Calculated properties

| crystal | space group | experiment | method | remark | result |
|---|---|---|---|---|---|
| Ba3O2 | P4/nmm, no. 129 | - | r2SCAN+rVV10 | the magnetic order is undecided | highest magnetic moment on any atom 0.01 Bohr magnetons; magnetization 0.01 T; magnitude of the spin polarization at the Fermi level 9 % |
| LuNbO3 | Pnma, no. 62 | - | r2SCAN+rVV10 | - | highest magnetic moment on any atom 0.67 Bohr magnetons; magnetization 0.00 T; ferromagnetic stabilization energy relative to the lowest competing magnetic order -110 meV per magnetic atom |
| Cr3Ga | Fm-3m, no. 225 | - | r²SCAN | - | highest magnetic moment on any atom 2.76 Bohr magnetons; magnetization 0.64 T; magnitude of the spin polarization at the Fermi level 74 % |
| LiCr2Te4 | C2/m, no. 12 | - | r²SCAN | - | highest magnetic moment on any atom 3.11 Bohr magnetons; magnetization 0.36 T; magnitude of the spin polarization at the Fermi level 32 %; ferromagnetic stabilization energy relative to the lowest competing magnetic order 6 meV per magnetic atom |
| rutile-type CrO2 | - | saturation magnetisation = 0.647 T (rutile, 293 K) | r²SCAN | - | highest magnetic moment on any atom 1.83 Bohr magnetons; magnetization 0.83 T; magnitude of the spin polarization at the Fermi level 100 %; ferromagnetic stabilization energy relative to the lowest competing magnetic order 49 meV per magnetic atom |
| V3C8O6 | P-31m, no. 162 | - | GGA-PBEsol | the magnetic order is undecided | highest magnetic moment on any atom 0.79 Bohr magnetons; magnetization 0.20 T; magnitude of the spin polarization at the Fermi level 90 %; ferromagnetic stabilization energy relative to the lowest competing magnetic order 0.0 meV per magnetic atom |
| MnCo2 | P-3m1 | - | r²SCAN | - | highest magnetic moment on any atom 3.41 Bohr magnetons; magnetization 2.36 T; magnitude of the spin polarization at the Fermi level 50 %; ferromagnetic stabilization energy relative to the lowest competing magnetic order 81 meV per magnetic atom |
| Gd3BiMnTi3O14 | R-3m, no. 166 | - | r²SCAN | the magnetic order is undecided | highest magnetic moment on any atom 6.82 Bohr magnetons; magnetization 1.06 T; ferromagnetic stabilization energy relative to the lowest competing magnetic order 0.0 meV per magnetic atom |
| BaFe2N2 | Pmmn | - | r²SCAN | - | highest magnetic moment on any atom 2.82 Bohr magnetons; magnetization 0.00 T; magnitude of the spin polarization at the Fermi level 0.00 %; ferromagnetic stabilization energy relative to the lowest competing magnetic order -213.8 meV per magnetic atom |
| Sn2IrO6 | P4_2/mnm, no. 136 | - | HSE06 | the magnetic order is undecided | highest magnetic moment on any atom 0.51 Bohr magnetons; magnetization 0.00 T; ferromagnetic stabilization energy relative to the lowest competing magnetic order -1 meV per magnetic atom |
| MgRhIn | I4mm, no. 107 | - | r²SCAN | - | highest magnetic moment on any atom 0.34 Bohr magnetons; magnetization 0.08 T; magnitude of the spin polarization at the Fermi level 14 %; ferromagnetic stabilization energy relative to the lowest competing magnetic order 9 meV per magnetic atom |
| V2PdAu2N | P-3m1, no. 164 | - | r²SCAN | - | highest magnetic moment on any atom 0.50 Bohr magnetons; magnetization 0.00 T; magnitude of the spin polarization at the Fermi level 0.00 %; ferromagnetic stabilization energy relative to the lowest competing magnetic order -4.3 meV per magnetic atom |
| columbite-type MnV2O6 | - | - | r2SCAN+U | - | highest magnetic moment on any atom 4.07 Bohr magnetons; magnetization 0.63 T; ferromagnetic stabilization energy relative to the lowest competing magnetic order 1 meV per magnetic atom |
| Mn2Ge | P4/nmm | - | r²SCAN | - | highest magnetic moment on any atom 3.78 Bohr magnetons; magnetization 0.00 T; magnitude of the spin polarization at the Fermi level 0.00 %; ferromagnetic stabilization energy relative to the lowest competing magnetic order -29 meV per magnetic atom |
| MnPd2 | Pnma, no. 62 | ordered moment = 4 μB (orthorhombic, powder, for Mn, sample with 32 at% Mn, neutron diffraction) | r²SCAN | - | highest magnetic moment on any atom 4.16 Bohr magnetons; magnetization 0.00 T; magnitude of the spin polarization at the Fermi level 0.00 %; ferromagnetic stabilization energy relative to the lowest competing magnetic order -88 meV per magnetic atom |
| SrPo3 | I4/mmm, no. 139 | - | r²SCAN | the magnetic order is undecided | highest magnetic moment on any atom 0.22 Bohr magnetons; magnetization 0.05 T; magnitude of the spin polarization at the Fermi level 63 %; ferromagnetic stabilization energy relative to the lowest competing magnetic order 1 meV per magnetic atom |
| LiVFeGe | F-43m, no. 216 | - | r²SCAN | - | highest magnetic moment on any atom 1.82 Bohr magnetons; magnetization 0.00 T; magnitude of the spin polarization at the Fermi level 100 % |
| BaNi4F12 | I4/mmm | - | r²SCAN | - | highest magnetic moment on any atom 1.94 Bohr magnetons; magnetization 0.00 T; ferromagnetic stabilization energy relative to the lowest competing magnetic order -1.9 meV per magnetic atom |
| alpha-VO(SO4) | P4/n | - | r2SCAN+U | - | highest magnetic moment on any atom 0.73 Bohr magnetons; magnetization 0.15 T; ferromagnetic stabilization energy relative to the lowest competing magnetic order 1 meV per magnetic atom |
| Mn7FeNO17 | P1, no. 1 | - | r2SCAN+U | - | highest magnetic moment on any atom 3.89 Bohr magnetons; magnetization 0.00 T; ferromagnetic stabilization energy relative to the lowest competing magnetic order -27 meV per magnetic atom |
| CaYNbVO6 | Pc | - | r2SCAN+U | - | highest magnetic moment on any atom 2.09 Bohr magnetons; magnetization 0.00 T; ferromagnetic stabilization energy relative to the lowest competing magnetic order -13 meV per magnetic atom |
| MnZrSe2 | P-6m2, no. 187 | - | revTPSS | - | highest magnetic moment on any atom 3.98 Bohr magnetons; magnetization 0.00 T; magnitude of the spin polarization at the Fermi level 0.00 %; ferromagnetic stabilization energy relative to the lowest competing magnetic order -24 meV per magnetic atom |
| AlCrP2O2N4 | Pmc2_1, no. 26 | - | r²SCAN | - | highest magnetic moment on any atom 2.37 Bohr magnetons; magnetization 0.00 T; ferromagnetic stabilization energy relative to the lowest competing magnetic order -118 meV per magnetic atom |
| MnCd2 | Immm, no. 71 | - | r²SCAN | - | highest magnetic moment on any atom 4.19 Bohr magnetons; magnetization 0.00 T; magnitude of the spin polarization at the Fermi level 0.00 %; ferromagnetic stabilization energy relative to the lowest competing magnetic order -57 meV per magnetic atom |
| Ta2V4O9 | P321, no. 150 | - | r2SCAN+U | - | highest magnetic moment on any atom 2.13 Bohr magnetons; magnetization 0.00 T; ferromagnetic stabilization energy relative to the lowest competing magnetic order -185 meV per magnetic atom |
| HfVO3 | R3c | - | HSE06 | - | highest magnetic moment on any atom 2.17 Bohr magnetons; magnetization 0.00 T; ferromagnetic stabilization energy relative to the lowest competing magnetic order -37 meV per magnetic atom |
| TiNbCd2 | P4mm, no. 99 | - | r²SCAN | the magnetic order is undecided | highest magnetic moment on any atom 0.66 Bohr magnetons; magnetization 0.11 T; magnitude of the spin polarization at the Fermi level 35 %; ferromagnetic stabilization energy relative to the lowest competing magnetic order 0.0 meV per magnetic atom |
| CaYCrTcO6 | P2_1, no. 4 | - | r2SCAN+U | - | highest magnetic moment on any atom 2.31 Bohr magnetons; magnetization 0.00 T; ferromagnetic stabilization energy relative to the lowest competing magnetic order -80 meV per magnetic atom |
| LiMnCoSb | F-43m, no. 216 | - | r²SCAN | - | highest magnetic moment on any atom 3.72 Bohr magnetons; magnetization 0.85 T; magnitude of the spin polarization at the Fermi level 100 %; ferromagnetic stabilization energy relative to the lowest competing magnetic order 131 meV per magnetic atom |
| Rb12Ba6O | R-3 | - | r²SCAN | the magnetic order is undecided | highest magnetic moment on any atom 0.12 Bohr magnetons; magnetization 0.04 T; magnitude of the spin polarization at the Fermi level 9 % |
| Co4Be17Al3 | R3m, no. 160 | - | r²SCAN | the magnetic order is undecided | highest magnetic moment on any atom 0.77 Bohr magnetons; magnetization 0.00 T; magnitude of the spin polarization at the Fermi level 0.00 %; ferromagnetic stabilization energy relative to the lowest competing magnetic order -2 meV per magnetic atom |
| Co3Ir | Pm-3m | - | r²SCAN | - | highest magnetic moment on any atom 2.14 Bohr magnetons; magnetization 1.69 T; magnitude of the spin polarization at the Fermi level 55 %; ferromagnetic stabilization energy relative to the lowest competing magnetic order 148 meV per magnetic atom |